First-principles data

formula	symmetry	functional	result
SrCu2GeS4	P3221	PBEsol with ACBN0's U's	mean Hubbard parameter U for the p states of the most electronegative anion (ACBN0) 2.4 eV
Bi3NbO8	Pc	r2SCAN+rVV10	crystallographic density Dx 8.38 g cm⁻³; formation energy ΔEcp relative to the most competing phases 14 meV atom⁻¹; cohesive energy 4.82 eV per atom
Ag2Al2SeS3	C2, monoclinic	r2SCAN	shear modulus G 20 GPa; tensile modulus 54 GPa
Ba2IrSiO6	Fm-3m, cubic	Meep, on r2SCAN	wire-grid extinction ratio (ER) at λ = 248 nm 10.0 dB; wire-grid polarizer transmittance at 248 nm 67 %